Calculated properties

r²SCAN run on Ti at the Σ5 (310)[001] symmetric tilt grain boundary in fcc Cu, most stable site, one solute atom per 0.81 nm² finished: nearest Cu neighbour distance from the Ti solute = 2.65 Å, net atomic charge of the Ti solute (Bader) = 1.46 e, Hirshfeld-projected local moment on the Ti impurity atom = 0.41 Bohr magnetons, Voronoi polyhedral volume of the Ti solute atom = 14.7 Å^3
r²SCAN run on Ti occupying Al sites at the (211) twin boundary of θ-CuAl₂, most stable site, one solute atom per 0.74 nm² finished: nearest Cu neighbour distance from the Ti solute = 2.64 Å, nearest Al neighbour distance from the Ti solute = 2.66 Å, net atomic charge of the Ti solute (Bader) = 1.21 e, Hirshfeld-projected local moment on the Ti impurity atom = 0.00 Bohr magnetons, Voronoi polyhedral volume of the Ti solute atom = 15.6 Å^3